When an O atom (of a hydroxyl; neighbours Ga at 1.99 Å (which has 5 O), Zn at 2.07 Å (5 O), Zn at 2.16 Å (3 O); H at 0.973 Å; 0.97 Å from the defect) at interstitial H (charge -1; as a hydroxyl; nearest metals Zn at 2.5 Å, Ga at 2.5 Å, Zn at 2.6 Å, Ga at 2.8 Å and Ga at 3.0 Å) in amorphous Ga-Zn oxide (Ga:Zn = 5:1) is calculated with LAK on r²SCAN geometries (remark: such values missed their lab check; a learned potential made the glass; metals trap two of the electrons), the quadrupole coupling C_Q of ¹⁷O is -6.56 MHz and the field-gradient asymmetry η is 0.23. When an Ag atom occupying an Al lattice site in AlMo<sub>3</sub> (#223) is calculated with r2SCAN (remark: not checked against measurements), the solution energy (against bulk Ag and bulk Al) is 2.63 eV. We ran B3LYP-D4/C-PCM on H<sub>3</sub>O⁺-mediated Si–O bond hydrolysis in SiF<sub>3</sub>–OSiH<sub>3</sub> (SiO<sub>2</sub> cluster model) in aqueous solution (2 additional explicit water molecules, 1 M etchant, associative mechanism) (remark: this method missed its lab check; probably too high, as the hydronium must stay beside the bond) and found that its Gibbs energy rise at 25 °C (between the two points that set ωB97M-V's barrier) is 68.0 kJ/mol. We ran rev-vdW-DF2 on H<sub>2</sub> on Al-terminated Al<sub>3</sub>Ta(110) with 15.8 Ta atoms per nm² preadsorbed (1.4 nm² surface supercell) (remark: this method missed its lab check on clean surfaces; an adsorbed state may be short-lived; it may split as it lands) and found that its adsorption energy (negative if bound) is -0.39 eV. We ran PBEsol ΔSCF on r²SCAN+rVV10 geometries on a surface O atom (bonded to Ir, and to Si of the adsorbate; 0.8 Å above the adsorbate-free surface's top heavy atom) beside reacted SiMe2Cl2 (split into C2H6ClSi (on Ir and O) and Cl (on Ir)) on Ir(111), with a quarter layer of O in fcc hollows (2×2) (coverage 0.98 per nm²) (remark: its lab check passed, but had no case like this; other products may be lower) and found that its core-level O 1s binding energy (from the Fermi level, calibrated to one measured line) is 529.74 eV. We ran r2SCAN on C on S's site next to Se on S's site in 2H-MoS2 (P63/mmc) (2H polytype, at the measured lattice, charge 0, C3v symmetry, local vibrational mode: the 3rd highest of 3, mostly of atoms other than the defect's C, 2-fold degenerate, in a phonon gap) (remark: its lab check passed, but had no case like this) and found that its harmonic wavenumber is 248 cm-1, its harmonic wavenumber (from the fewer displacements used to compare functionals) is 250 cm-1 and its harmonic wavenumber (¹³C in place of ¹²C at the defect's C) is 248 cm-1. We ran r2SCAN on a Mg atom occupying a La lattice site in hexagonal La<sub>2</sub>O<sub>3</sub> (#164) and found that its Bader charge of the Mg atom (defect charge +1) is 1.75 e and its Bader charge of the Mg atom (defect charge -1) is 1.74 e. When gaseous GeCl3(OAc) (name: (acetato)trichlorogermane) is calculated with binary-encounter-Bethe (BEB) theory on Hartree-Fock orbitals with an ωB97M-V threshold (remark: this method missed its lab check), the peak total electron-impact ionization cross section is 17.6 Å². When the Si–vacancy pair (Si<sub>Ge</sub>–Vac<sub>Ge</sub>) in Ge-I (total magnetization (μB): 2 for q = -2, 1 for q = -3) is calculated with DD-r²SCAN (remark: the spin is unsure; the pair isn't bound at some charges; depends on the cell's size; such values missed their lab check), the emission width at 0 K (electron capture at charge -2) is 0.06 eV and the emission width at 0 K (hole capture at charge -3) is 0.04 eV. We ran PBE0-D3(BJ)//ωB97X-D3(BJ) on the gas-phase dissociative electron attachment e⁻ + TiCl3(dmp) → TiCl3⁻ + dmp (dmp: 3-dimethylaminopropyl) (remark: not checked against measurements) and found that its thermochemical threshold energy at 0 K is 0.63 eV. When the ligand transfer F* + TiCl4 → Cl* + TiFCl3, which hands Cl to a top Hf atom (originally bonded to 5 F and 3 O; already with 2 Cl in place of as many F; already 2.8 Å from its original site) on F-terminated m-HfO<sub>2</sub>(-111) (18.3 F nm⁻²) (surface unit cell of 1.31 nm²) is calculated with HSE06-D3(BJ)//r²SCAN+rVV10 (remark: not checked against measurements; a ligand has nearly transferred in the adsorbed state; the starting surface has a lower form; the surface is metastable, as it has a lower form), the adsorption energy before reaction (negative if bound) is -1.19 eV. We ran r2SCAN on AlSb (space group F-43m) doped with 5.4×10²⁰ cm⁻³ Mg occupying 3.12% of the Al sublattice (non-SOC calculation, ordered array of charge-neutral dopants, undoped r2SCAN+rVV10 cell parameters) (remark: not checked against measurements) and found that its Fermi level below the valence band edge (undoped host with as many holes in jellium) is 0.174 eV. When the surface reaction AlH<sub>3</sub>Cl* + NiCl* ⟶ AlH<sub>2</sub>Cl* + NiHCl* on the Al-terminated NiAl(100) slab is calculated with harmonic transition-state theory on r²SCAN+rVV10//rev-vdW-DF2 (remark: the same calculation in rev-vdW-DF2 missed its lab check on barriers), the log10 of the forward rate constant in s⁻¹ (200 °C, per site at unit coverages) is 8.3, the log10 of the forward rate constant in s⁻¹ (300 °C, per site at unit coverages) is 9.2, the log10 of the forward rate constant in s⁻¹ (400 °C, per site at unit coverages) is 9.8 and the log10 of the backward rate constant in s⁻¹ (300 °C, per site at unit coverages) is 6.8. We ran r2SCAN on an O vacancy next to 2 substitutional Al on 2 Hf sites near the amorphous SiO<sub>2</sub>/monoclinic HfO<sub>2</sub>(001) interface (defect depth 0.2 Å from interface 1, host m-HfO<sub>2</sub>) (remark: one site in one model; shallow levels aren't counted; a nearby site is lower; a lower state of another sort isn't counted; includes a wider rearrangement of the stack) and found that its stable charge with the Fermi level at the VBM of monoclinic HfO2 is 1 e and its stable charge with the Fermi level at the CBM of monoclinic HfO2 is -2 e. We ran TASK on interstitial Si near the interface of Si4O5N2 on Si(001) (1.6 Å into the Si from interface 1, bonded to 5 Si at charge +2, bonded to 4 Si at charge -1) (remark: one site in one model; the defect moves or rebonds away from this site; its depth differs with its charge; the same calculation in HSE06 missed its lab check) and found that its effective correlation energy U (charge +1) is 0.24 eV. We ran r²SCAN with HSE06 band edges on Pd on Ba's site in rhombohedral BaTiO3 (R3m) (remark: a charge may not be stable; such peaks were too low in GaN) and found that its emission peak if radiative (electron capture at charge +1) is 1.69 eV. We ran transition-state theory with Eckart tunneling on r²SCAN-D4//ωB97X-D3(BJ) on the gas-phase protolysis Si(CH3)(N(CH3)2)(OCH3)2 + CH3OH → Si(N(CH3)2)(OCH3)3 + CH4 (remark: the same calculation in ωB97M-V missed its lab check on rates) and found that its log10 of the rate constant in cm³ molecule⁻¹ s⁻¹ (100 °C, high-pressure limit) is -36.8, its log10 of the rate constant in cm³ molecule⁻¹ s⁻¹ (200 °C, high-pressure limit) is -32.5, its log10 of the rate constant in cm³ molecule⁻¹ s⁻¹ (300 °C, high-pressure limit) is -29.5 and its log10 of the rate constant in cm³ molecule⁻¹ s⁻¹ (400 °C, high-pressure limit) is -27.5. We ran r²SCAN+rVV10//rev-vdW-DF2 on the reaction Ti(N(CH3)2)2Cl2* → Ti(CH3NCH2)(N(CH3)2)Cl2* + H* on Si-terminated C49-TiSi2(021) (axes a < c < b) (remark: this method puts whole depositions too far uphill) and found that its reaction energy (each species adsorbed separately) is -0.30 eV. We ran r²SCAN with half a core hole on an O atom (neighbours Ga at 2.04 Å (which has 5 O), In at 2.15 Å (6 O), In at 2.18 Å (6 O), In at 2.22 Å (6 O)) in amorphous In-Ga oxide (In:Ga = 3:1) (defect-free, quenched sample 5, 1 eV broadening, energy scale calibrated to ZnO's measured peak) (remark: such values missed their lab check; a learned potential made the glass) and found that its onset of the O K-edge absorption (where the cross-section reaches 0.25 Mb) is 531.68 eV, its centroid of the O K-edge absorption (over 528 to 548 eV) is 538.72 eV, its peak energy of the O K-edge absorption (1st of 3 peaks) is 533.9 eV, its peak energy of the O K-edge absorption (2nd of 3 peaks) is 537.1 eV and its peak energy of the O K-edge absorption (3rd of 3 peaks) is 539.7 eV. When the reaction Ge-Ge + NH3 → Ge-NH2 + H-Ge of one molecule with one Ge-Ge bond in GeSe in non-crystalline form (attack on Ge bonded to 2 Se and 2 Ge at one representative 2.47 Å bond, displacing Ge bonded to 2 Se and 2 Ge at 91°, 102° and 151° to the breaking bond) is calculated with r²SCAN on r²SCAN+rVV10 geometries (remark: not checked against measurements; a learned potential made the glass), the energy of the molecule beside the bond before it reacts (relative to the free gas and the empty glass) is 0.21 eV. When gaseous GeCl3(OSiMe3) (name: trichloro(trimethylsiloxy)germane) is calculated with G0W0@ωB97X-D3(BJ)//ωB97X-D3(BJ), the binding energy of occupied level 7 (counted from the highest, with levels of like energy grouped) is 14.6 eV, the binding energy of occupied level 8 (counted from the highest, with levels of like energy grouped) is 15.0 eV, the binding energy of occupied level 9 (counted from the highest, with levels of like energy grouped) is 15.0 eV, the binding energy of occupied level 10 (counted from the highest, with levels of like energy grouped) is 16.6 eV and the binding energy of occupied level 11 (counted from the highest, with levels of like energy grouped) is 18.8 eV. When a freestanding (101)-oriented tetragonal HfO<sub>2</sub> (P42/nmc) thin film with a thickness of 6 cation layers (indexed on a 3.6 × 3.6 × 5.2 Å cell, with 2 H2O taken up on each face, doped with 1 La for Hf and 1 interstitial H per 45 Å² cell, dopants in the middle layers) is calculated with one-shot HSE06 on r²SCAN+rVV10 orbitals and geometries (remark: not checked against measurements), the solution energy (taking up hexagonal La2O3 and H2O and giving off monoclinic HfO2) is -0.016 eV per La. We ran r2SCAN on an added Co atom in a-Hf<sub>2</sub>Si<sub>2</sub>O<sub>5</sub>N<sub>2</sub> (q = +2, mean over supercells) (remark: a learned potential made the glass) and found that its Bader charge of Co (at the transition state of migration) is 1.24 e, its net spin moment (at the transition state of migration) is 3 μB, its distance from Co to its nearest atom (at the transition state of migration) is 1.92 Å and its strain energy of the glass (at the transition state of migration) is 2.73 eV. We ran LAK ΔSCF on r²SCAN geometries on an O atom (neighbours Ga at 2.08 Å (which has 5 O), In at 2.17 Å (4 O), In at 2.25 Å (5 O), In at 2.32 Å (6 O); 3.05 Å from the defect) at an O vacancy (charge +2; the missing O was bonded to 3 In; nearest metals In at 2.3 Å, In at 2.6 Å, Ga at 2.9 Å, In at 3.3 Å and Ga at 3.4 Å) in amorphous In-Ga oxide (In:Ga = 2:1) (remark: not checked against measurements; a learned potential made the glass; without the cell's charged background, about 0.2 eV higher per unit of positive charge) and found that its core-level O 1s binding-energy shift (relative to its element's mean in the defect-free film) is 0.02 eV. When an O atom (neighbours Ga at 1.84 Å (which has 4 O), Zn at 1.96 Å (4 O), In at 2.16 Å (5 O)) in amorphous multicomponent oxide with In, Ga and Zn cations in a mole ratio of 1:3:6 (melt-quench model no. 7, without defects, 1 eV smearing, energy calibration from the experimental ZnO peak position) is calculated with r²SCAN with a full core hole (remark: such values missed their lab check; a learned potential made the glass), the onset of the O K-edge absorption (where the cross-section reaches 0.25 Mb) is 531.94 eV, the centroid of the O K-edge absorption (over 528 to 548 eV) is 538.25 eV, the peak energy of the O K-edge absorption (1st of 2 peaks) is 533.9 eV and the peak energy of the O K-edge absorption (2nd of 2 peaks) is 536.6 eV. We ran DD-r²SCAN on antisite Ga on the As sublattice in zinc-blende AsGa (#216) (charge-state-specific ground-state geometry) and found that its relaxation volume (charge -2, Fermi level at the valence band top) is 6.1 Å³, its relaxation volume (charge -2, Fermi level at the conduction band bottom) is -30.4 Å³, its slope of the formation energy with tensile biaxial strain in the (001) plane (charge -2, Fermi level at the valence band top) is -33 meV/% and its slope of the formation energy with tensile strain under uniaxial stress along [110] (charge -2, Fermi level at the valence band top) is -16 meV/%. When the band of the rock of NH2 bonded to Ga (4 modes per cell) at the reacting site before the step N-H* + HfCl4 → N-HfCl3* + HCl on GaN(10-10), with one NH2 on each top Ga and one H on each top N (1.0 nm² cell) is calculated with r²SCAN+rVV10 (remark: not checked against measurements), the infrared intensity (per cell, field normal to the surface) is 1.3 km/mol. When the 16 O atoms (those within 4 Å of the defect) at an O vacancy with one H 2.2 Å away (charge -1; as H on metal; the missing O was bonded to 3 Ga; the metals nearest to the vacant site are Ga at 1.6 Å, Ga at 1.6 Å, Ga at 2.5 Å, Ga at 3.2 Å and Ga at 3.3 Å) in amorphous multicomponent oxide with In, Ga and Zn cations in a mole ratio of 1:3:2 is calculated with r2SCAN (remark: not checked against measurements; a learned potential made the glass; metals trap two of the electrons, and in HSE06 such forms are almost never as stable as charge +1; without the cell's charged background, about 0.2 eV higher per unit of positive charge), the mean initial-state O 1s binding-energy shift (relative to the same atoms without the defect) is -0.22 eV. When an In atom (bonded to 6 O; 3.84 Å from the defect) at an O vacancy holding one H (charge -1; as H on metal; the missing O was bonded to 2 In and 1 Ga; nearest metals Ga at 1.9 Å, In at 2.3 Å, In at 2.5 Å, In at 3.6 Å and Ga at 3.7 Å) in a-InGaO (In:Ga = 1:1) is calculated with HSE06 on r²SCAN geometries (remark: such values missed their lab check, which had only other elements; a learned potential made the glass; it may ionize in a larger cell; metals trap two of the electrons, and in HSE06 such forms are almost never as stable as charge +1), the quadrupole coupling C_Q of ¹¹⁵In is -257 MHz. When the elementary step Ni(CH<sub>2</sub>CHCH<sub>2</sub>)<sub>2</sub>* → Ni(CH<sub>2</sub>CHCH<sub>2</sub>)* + CH<sub>2</sub>CHCH<sub>2</sub>* on NiSi(111) (Ni/Si termination) precovered with 5.2 I per nm² (1.16 nm² surface supercell) is calculated with r²SCAN+rVV10//rev-vdW-DF2 (remark: the same calculation in rev-vdW-DF2 missed its lab check on clean surfaces' barriers; the layer rearranges into a higher form than its reference, and a lower one may exist; the saddle has no imaginary mode on a rigid slab; the surface itself rearranges), the activation barrier from the adsorbed reactant is 0.27 eV. When an O atom (bonded to 1 In and 3 Zn at 1.95 to 2.21 Å) in a-InZnO (In:Zn = 1:2) (pristine, quenched model 5) is calculated with r2SCAN (remark: such values missed their lab check; a learned potential made the glass), the quadrupole coupling C_Q of ¹⁷O is -1.76 MHz and the field-gradient asymmetry η is 0.57. When an O atom (bonded to 1 In and 2 Ga; 2.57 Å from the defect) at an O vacancy holding two H (charge +2; as one H on metal and a hydroxyl; the missing O was bonded to 3 Ga; nearest metals Ga at 1.5 Å, Zn at 2.9 Å, Ga at 3.0 Å, Ga at 3.0 Å and Ga at 3.0 Å) in amorphous multicomponent oxide with In, Ga and Zn cations in a mole ratio of 1:4:1 is calculated with r2SCAN (remark: not checked against measurements; a learned potential made the glass; includes a lasting rearrangement of the glass; without the cell's charged background, about 0.2 eV higher per unit of positive charge; with the core hole its sign may differ), the initial-state O 1s binding-energy shift (relative to its element's mean in the defect-free film) is 0.46 eV and the initial-state O 1s binding-energy shift (relative to the same atom without the defect) is 0.03 eV.